formula, space group, case, method, remark, result
MgAl4B2O10, "P21/c, #14", -, r²SCAN, -, volume per atom 8.3 Å3/atom
Ca2HgGa, "Fm-3m, #225", (331) face, r²SCAN, "on (331), N next to Ca, H to Ca and Ga", "NH3 dissociation barrier starting from the gas-phase molecule at the r2SCAN level 0.10 eV; kinetic barrier to dissociation of surface-bound NH3 with the r2SCAN meta-GGA 0.95 eV; ETS(NH3 dissociation, r²SCAN) 0.1 eV; r²SCAN co-adsorption energy of adjacent NH3 fragments -1.43 eV"
Ca3Hf5C5O3, P4/mmm, -, PBEsol, -, calculated density 9.18 g/cm^3; formation energy ΔEcp relative to the most competing phases 73 meV atom⁻¹; density of states at the Fermi level 0.09 per eV per atom
Cd2ZnBeTe4, "I-42m, #121", -, r²SCAN, -, calculated direct band gap 1.73 eV
SiAsH, "P3m1, #156", -, r²SCAN, -, calculated direct band gap 3.28 eV
Cs2NaTa2As4O12Cl, "Fd-3, #203", -, HSE06, -, calculated direct band gap 4.35 eV; calculated electronic band gap Eg with SOC included 4.29 eV
Pb13TcS14, "R-3, #148", (3-1-24) face, r2SCAN+rVV10, -, surface energy 0.42 J m-2
Hf13N12Te12, P2/m, (001) surface, r²SCAN, -, surface energy 0.35 J m-2
Rb12Zn17GeS24, "C2, #5", -, HSE06, -, calculated electronic band gap Eg with SOC included 2.90 eV
Gd2Cr3O12, "Fddd, #70", -, HSE06, -, calculated Eg 3.40 eV
LaNiSn2, Cmcm, -, r²SCAN, -, formation energy from the elements -0.70 eV per atom
MgBe8C3N2, "P-3m1, #164", -, r²SCAN, -, volume per atom 7.0 Å3/atom
Li4MgGa2SnO8, "P43, #78", -, r²SCAN, -, bulk modulus K 132 GPa
Ru2TiAl, "P4/mmm, #123", -, r²SCAN, -, shear modulus 103 GPa; Young's modulus E 269 GPa
MgPt2Sn3, "P42/mcm, #132", (101) face, r²SCAN, -, surface energy 0.86 J m-2
Ti2BC, Cmcm, -, r²SCAN, -, calculated density 4.68 g/cm^3; formation energy ΔEcp relative to the most competing phases 34 meV atom⁻¹; cohesive energy per atom 6.73 eV per atom; density of states at the Fermi level 0.36 per eV per atom
Rb2LiInF6, "Fm-3m, #225", -, r²SCAN, -, bulk modulus K 47 GPa
Mn3Nb8O16, Pmna, -, r2SCAN+U, the magnetic order is undecided, maximum atomic magnetic moment μ_max 4.23 μB; magnetic polarization J 0.50 T; magnitude of the spin polarisation of the Fermi-level density of states 42 %; energetic preference for ferromagnetism over the lowest-lying alternative ordering 1 meV per magnetic atom
ordered Zr0.25Ti0.75N, "Cmmm, #65", -, r²SCAN, -, volume per atom 10.2 Å3/atom
Li2UMo2O10, P-1, (100) surface, r²SCAN, -, IP 7.21 eV
Ti3Ga2N2, P-3m1, -, r²SCAN, -, formation energy from the elements -1.30 eV per atom
CuV3O9, "C2/c, #15", -, HSE06, -, calculated Eg 2.24 eV
alpha-Y2Si2O7, -, -, r2SCAN+rVV10, -, area-averaged γ of the equilibrium crystal shape (ECS) 0.91 J m-2; Wulff area ratio A_{hkl}/A_total for the dominant form 46 %; degree of flatness of the equilibrium particle shape 2.33; elongation of the Wulff shape 1.05; equilibrium morphology sphericity 0.79; formation energy ΔEf for a 5 nm crystallite -3.398 eV per atom
Ge, "I-43m, #217", -, HSE06, -, calculated Eg 1.60 eV